At the DFT (r2SCAN) level, the (0001) face of gurimite (barium orthovanadate) shows an anion-site hydrogen adsorption energy ΔE_ads of 1.12 eV.

At the r2SCAN+U level, the (10-1) face of triclinic MgVO3 (magnesium vanadium oxide) (P-1) (on: anion) shows an anion-site hydrogen adsorption energy ΔE_ads of -0.36 eV.

According to DFT (r2SCAN), the (010) face of orthorhombic LiNdTi2O6 (lithium neodymium titanium oxide) (Pmc21) has an anion-site hydrogen adsorption energy ΔE_ads of 0.46 eV.

According to DFT (r2SCAN), the (010) surface of Na2UO4 (Pbam) has an anion-site hydrogen adsorption energy ΔE_ads of -0.29 eV.

According to DFT (r2SCAN), a (0001)-oriented ilmenite-type VCuO3 surface (R-3) has an anion-site hydrogen adsorption energy ΔE_ads of -0.16 eV.

At the DFT (r2SCAN) level, the (110) face of cubic Ba2BiScO6 (barium bismuth scandium oxide) (Fm-3m) (on: anion) shows an anion-site hydrogen adsorption energy ΔE_ads of -2.41 eV.

According to r2SCAN+U, the (013) surface of BaSm2CoO5 (Immm) has an anion-site hydrogen adsorption energy ΔE_ads of 0.17 eV.

According to DFT (r2SCAN), the (20-1) surface of CaV2O6 (C2/m) has an anion-site hydrogen adsorption energy ΔE_ads of -0.43 eV.

According to r2SCAN+U, the (100) surface of MgFe2O4 (Fd-3m) has an anion-site hydrogen adsorption energy ΔE_ads of -1.08 eV.

At the DFT (r2SCAN) level, the (100) surface of NdFeO3 (Pnma) (on: anion) shows an anion-site hydrogen adsorption energy ΔE_ads of -0.45 eV.

At the r2SCAN+U level, the (021) face of orthorhombic Li4Ti7O16 (lithium titanium oxide) (Pnnm) shows an anion-site hydrogen adsorption energy ΔE_ads of -0.37 eV.

At the r2SCAN+U level, the (001) face of monoclinic BaV4O8 (barium vanadium oxide) (C2/m) shows an anion-site hydrogen adsorption energy ΔE_ads of -0.48 eV.

At the r2SCAN+U level, the (010) face of monoclinic V5O12 (vanadium oxide) (P21/c) shows an anion-site hydrogen adsorption energy ΔE_ads of -1.01 eV.

According to r2SCAN+U, the (100) face of orthorhombic YMoO3 (yttrium molybdenum oxide) (Pnma) has an anion-site hydrogen adsorption energy ΔE_ads of -0.24 eV.

According to DFT (r2SCAN), a (100)-oriented orthorhombic TiCs2As2O8 surface (Pnma) has an anion-site hydrogen adsorption energy ΔE_ads of 0.27 eV.

According to r2SCAN+U, the (100) surface of Ba3Ti3O8 (P-1) has an anion-site hydrogen adsorption energy ΔE_ads of 0.25 eV.

At the DFT (r2SCAN) level, a (100)-oriented orthorhombic Cs2TiO8P2 surface (Pnma) shows an anion-site hydrogen adsorption energy ΔE_ads of 0.64 eV.

At the DFT (r2SCAN) level, a (110)-oriented inverse trirutile WCr2O6 surface (P42/mnm) shows an anion-site hydrogen adsorption energy ΔE_ads of -0.43 eV.

According to DFT (r2SCAN), the (010) face of monoclinic Pr2Mo3O12 (praseodymium molybdenum oxide) (C2/c) has an anion-site hydrogen adsorption energy ΔE_ads of 0.29 eV.

According to r2SCAN+U, the (110) surface of Gd2Ti2O7 (Fd-3m) (on: anion) has an anion-site hydrogen adsorption energy ΔE_ads of -0.22 eV.

At the DFT (r2SCAN) level, the (211) surface of Y2Mn2O7 (Fd-3m) shows an anion-site hydrogen adsorption energy ΔE_ads of -2.45 eV.

According to r2SCAN+U, the (100) face of orthorhombic Ca2BiCrO6 (calcium bismuth chromium oxide) (Cmc21) (on: anion) has an anion-site hydrogen adsorption energy ΔE_ads of -0.66 eV.

At the r2SCAN+U level, the (010) face of orthorhombic Gd4Mo4O11 (gadolinium molybdenum oxide) (Pbam) shows an anion-site hydrogen adsorption energy ΔE_ads of -0.20 eV.

At the DFT (r2SCAN) level, the (010) surface of SrTa2O6 (Pnma) shows an anion-site hydrogen adsorption energy ΔE_ads of 1.26 eV.